MS-PBEl run on Ta2Rh2In, (001)-oriented film, film thickness ~8 Å, plane indexed on the ordered lattice, Mo replacing the outermost Ta atoms finished: workfunction = 4.18 eV
r2SCAN+D3(BJ)-ATM run on Sc2InN3 (Cmcm) finished: formation enthalpy = -1.46 eV/atom
mBEEF run on Mg9LaY2 (R-3m), La-site K, 1 of 4 replaced (remark: doubtful: it includes the strain energy of another functional's geometry) finished: substitutional energy = 1.13 eV
B3LYP run on ZrSnS2Se2 (Cc), neutral Se vacancy defect (next to 2 Sn and 1 Zr), cell size N_atoms = 24 finished: calculated largest energy gap near the Fermi level = 0.941 eV, calculated ε(lowest unoccupied) − ε(highest occupied) = 0.941 eV
HSE06 run on YPdBC, (100)-oriented film, film thickness ~9 Å, plane indexed on the ordered lattice, Rh replacing the outermost Pd atoms finished: density of electronic states g(E) within roughly 0.2 eV on either side of the Fermi level = 0.194 states/eV per atom
r2SCAN+D4 run on trigonal KLiSO4, Li-site Zn, 1 of 6 replaced finished: M_tot per cell = 1 μB, largest on-site spin moment = 0.176 μB
HISS run on Hf4Ru3Ir (100) (I4/mmm), 9.1 Å thick film finished: workfunction = 4.52 eV
HSE06 run on Au4InSi (P-1), neutral Au vacancy defect (site 3 of 4), cell size N_atoms = 36 finished: density of electronic states g(E) within roughly 0.4 eV on either side of the Fermi level = 0.264 states/eV per atom
r2SCAN run on Lu4Hf3O12 (P-1), (001) surface, 12.4 Å film finished: electron affinity χ = 2.19 eV
PBEsol run on Te2As2Se, atomically thin sheet finished: IP = 4.90 eV
r2SCAN+rVV10 run on MgRuSi4 (Fmmm), neutral Si interstitial, 24-atom supercell, referenced to the pure elements (remark: doubtful: the cell, or its vacuum, may be too small for this result) finished: formation energy = 2.20 eV
r2SCAN+D3(BJ) run on Re2S3Te (P-1), I substituting for S (site 2 of 3), 1 in 18 finished: substitutional energy = 2.43 eV
r2SCAN run on Hf3SiN, (110)-oriented film, film thickness ~10 Å, plane indexed on the ordered lattice, Ti replacing the outermost Hf atoms finished: net magnetization = 0.23 Bohr magnetons per atom
vdW-DF-C09 run on RhCu5 (100) (Cmmm), 7.3 Å thick film finished: workfunction = 4.85 eV
HSE06 run on La2Pd6Sn (10-10) (P-3m1), 9.9 Å thick film (remark: doubtful) finished: density of electronic states g(E) within roughly 0.2 eV on either side of the Fermi level = 0.484 states/eV per atom
r2SCAN+SOC run on Ir2Ni (001) (Pnma), 3.9 Å thick film finished: workfunction = 4.63 eV